Simulation summary

| Formula | Symmetry | System | Theory | Remark | Result |
|---|---|---|---|---|---|
| Ti3Ir2NiAl2Si | Amm2, No. 38 | - | HSE06 | - | calculated band gap 0.00 eV |
| Sc2InGaO6 | R3, No. 146 | +1.5% uniaxial strain along [11-20] | r2SCAN | doubtful | hole mass (harmonic mean over directions) 1.948 m_e |
| FeCo2Ga3 | P4/mmm, No. 123 | - | PBEsol | - | net magnetic moment 0.03 μB/atom |
| MgRh4CoGa2 | P4/mmm, No. 123 | +2.4% shear strain between [001] and [110] | LDA | - | net magnetic moment 0.38 μB/atom |
| MnCN2 | P-6m2, No. 187 | on the lattice of FeCN2 | HSE06 | - | largest spin moment on one atom 4.406 μB |
| NbGe2 | Pnma, No. 62 | - | MACE-MPA-0 (machine-learned potential) | without LO-TO splitting | highest zone-center phonon frequency 279 cm-1 |
| CdZrF6 | R-3, No. 148 | - | CHGNet 0.3.0 (machine-learned potential) | - | volume 18.7 Å³/atom |
| ZrVCu2Ga4 | P4mm, No. 99 | - | PET-OMat-S (machine-learned potential) | - | elastic constant C44 64.25 GPa; Poisson's ratio (Hill average) 0.272; longitudinal speed of sound in a polycrystal 4.806 km/s; transverse speed of sound in a polycrystal 2.690 km/s; elastic Debye temperature 356.7 K |
| Y3Cd4Al2 | C2/m, No. 12 | - | r2SCAN | - | density of states within about 0.2 eV of the Fermi level 0.616 states/eV per atom |
| SrMoTeO6 | P312 | - | PBEsol | - | density 5.117 g/cm³; mean distance to the nearest neighbour 2.023 Å; lattice constant a 5.402 Å; lattice constant c 5.228 Å; mean distance from the Mo site to its 6 nearest neighbours 1.938 Å |
| Ge2HgS2Te | P-3m1, No. 164 | at 1.5 GPa | r2SCAN | - | calculated band gap 0.00 eV |
| Ti6CoPt | I4/mmm, No. 139 | - | PET-OMat-S (machine-learned potential) | - | shear modulus (Hill average) 47.20 GPa; Young's modulus (Hill average) 126.5 GPa; elastic constant C11 192.5 GPa; elastic constant C12 99.78 GPa; elastic constant C13 113.0 GPa; elastic constant C33 156.4 GPa |
| RhCoRu2Ni2 | Cm, No. 8 | at 8 GPa | HSE06 | doubtful: the cells may be in different spin or electronic states, so their differences needn't come from the stated change | density of states within about 0.4 eV of the Fermi level 0.476 states/eV per atom; spin polarisation near the Fermi level 1.55 %; largest spin moment on one atom 2.339 μB |
| Mo2Cr2C3 | C2/m, No. 12 | - | PBEsol | - | volume 10.3 Å³/atom |
| In4Ga2AlAs7 | C2, No. 5 | - | HSE06 | - | shortest distance from In to its first shell of neighbours 2.627 Å; longest distance from In to its first shell of neighbours 2.636 Å |
| Ca3AlNSb2 | Immm, No. 71 | - | PBEsol | - | formation energy -0.93 eV/atom |